DFT results

calcium zirconium titanium oxide Ca₂ZrTiO₆ (Amm2, no. 38); DFT (PBEsol); relative total energy (P4/mmm phase taken as zero): -44.05 meV atom⁻¹
ordered Hf₀.₅Ti₀.₅O₂ (Cmmm, no. 65); r2SCAN+D3(BJ)-ATM; relative total energy (P4/mmm phase taken as zero): -149.9 meV atom⁻¹
InSb (Cmcm); DFT (PBE) (remark: doubtful: it includes the strain energy of another functional's geometry); relative total energy (P4/mmm phase taken as zero): -100.5 meV atom⁻¹
LiCuH2 (R-3m), started as R-3m; DFT-LDA (remark: doubtful: it includes the strain energy of another functional's geometry); relative total energy (P4/mmm phase taken as zero): 50.86 meV atom⁻¹
lead zirconium tin oxide Pb₂ZrSnO₆ (P4mm, no. 99); DFT-LDA (remark: doubtful: it includes the strain energy of another functional's geometry); relative total energy (P4/mmm phase taken as zero): -32.90 meV atom⁻¹
NiAg (Pm-3m); EAM (force field); relative total energy (P4/mmm phase taken as zero): 25.08 meV atom⁻¹
NiCu (Pm-3m); DFT-LDA (remark: doubtful: it includes the strain energy of another functional's geometry); relative total energy (P4/mmm phase taken as zero): 42.16 meV atom⁻¹
barium zirconium hafnium oxide Ba₂ZrHfO₆ (P4/mmm, no. 123), initial structure: P4mm; DFT (PBE); relative total energy (P4/mmm phase taken as zero): -0.22 meV atom⁻¹
NaBiTi2O6 (P4mm); DFT-LDA (remark: doubtful: it includes the strain energy of another functional's geometry); relative total energy (P4/mmm phase taken as zero): -27.20 meV atom⁻¹
lead tin titanium oxide Pb₂SnTiO₆ (P4mm, no. 99); PBE+rVV10L (remark: doubtful: it includes the strain energy of another functional's geometry); relative total energy (P4/mmm phase taken as zero): -33.33 meV atom⁻¹
ordered Hf₀.₅Zr₀.₅O₂ (Cmmm, no. 65); MACE-MPA-0 (machine-learned potential); relative total energy (P4/mmm phase taken as zero): -40.31 meV atom⁻¹
Sr2ZrTiO6 (I4/m); LDA+U (remark: doubtful: it includes the strain energy of another functional's geometry); relative total energy (P4/mmm phase taken as zero): -38.30 meV atom⁻¹
PtMn intermetallic (R3̄m, no. 166); LDA (VWN) (remark: not the ground state; doubtful: it includes the strain energy of another functional's geometry); relative total energy (P4/mmm phase taken as zero): 179.6 meV atom⁻¹
lead hafnium titanium oxide Pb₂HfTiO₆ (R3m, no. 160); revPBE (remark: doubtful: it includes the strain energy of another functional's geometry); relative total energy (P4/mmm phase taken as zero): -20.04 meV atom⁻¹
strontium calcium zirconium oxide SrCaZr₂O₆ (Cmmm, no. 65); r2SCAN+rVV10 (remark: doubtful: it includes the strain energy of another functional's geometry); relative total energy (P4/mmm phase taken as zero): -70.11 meV atom⁻¹
lead tin hafnium oxide Pb₂SnHfO₆ (P4mm, no. 99); SevenNet-l3i5 (machine-learned potential); relative total energy (P4/mmm phase taken as zero): -13.00 meV atom⁻¹
TiW (Pm-3m); revPBE (remark: doubtful: it includes the strain energy of another functional's geometry); relative total energy (P4/mmm phase taken as zero): -38.35 meV atom⁻¹
NiFe intermetallic (Pm3̄m, no. 221); SevenNet-l3i5 (machine-learned potential); relative total energy (P4/mmm phase taken as zero): 50.98 meV atom⁻¹
TaRu (R-3m); rev-vdW-DF2 (remark: doubtful: it includes the strain energy of another functional's geometry); relative total energy (P4/mmm phase taken as zero): 294.9 meV atom⁻¹
lead zirconate titanate 50/50 (Pb₂ZrTiO₆) (R3m, no. 160); r2SCAN meta-GGA; relative total energy (P4/mmm phase taken as zero): -36.66 meV atom⁻¹
barium calcium zirconium oxide BaCaZr₂O₆ (Cmmm, no. 65); DFT (PBE); relative total energy (P4/mmm phase taken as zero): -13.22 meV atom⁻¹
PbBi intermetallic (P6̄m2, no. 187); LAK (remark: doubtful); relative total energy (P4/mmm phase taken as zero): 28.72 meV atom⁻¹
HfW intermetallic (R3̄m, no. 166); DFT (PBE) (remark: doubtful: it includes the strain energy of another functional's geometry); relative total energy (P4/mmm phase taken as zero): 84.17 meV atom⁻¹
calcium strontium tin oxide CaSrSn₂O₆ (Fm3̄m, no. 225); RPBE (remark: doubtful: it includes the strain energy of another functional's geometry); relative total energy (P4/mmm phase taken as zero): 1.23 meV atom⁻¹